Simulation summary

Within HSE06@PBE, antifluorite Li2Te (at 1.5 GPa) is found to have a calculated Eg of 3.07 eV.

ZnPbO2 in P4mm, tetragonal (-1% uniaxial strain along [100]) was studied in HSE06@PBE, where its calculated Eg equals 2.78 eV.

YAl3O6 in R3, rhombohedral was studied in HSE06@PBE, where its calculated Eg equals 6.90 eV.

Within DFT (PBE), Si7C in P-43m is found to have a calculated Eg of 0.00 eV.

Ge5Si3 in P3m1 was studied in PW91, where its calculated Eg equals 0.29 eV.

Within PBE0@PBE, a 2D slab of AlN is found to have a calculated Eg of 4.78 eV.

Within DFT (PBE), ordered Zn0.5Hg0.5S in P-4m2, tetragonal (+1.5% uniaxial strain along [100]) is found to have a calculated Eg of 0.57 eV.

Within DFT (PBE), BaSrMg4Bi4 in P-3m1 (+2.4% uniaxial strain along [1-100]) (remark: doubtful) is found to have a calculated Eg of 0.30 eV.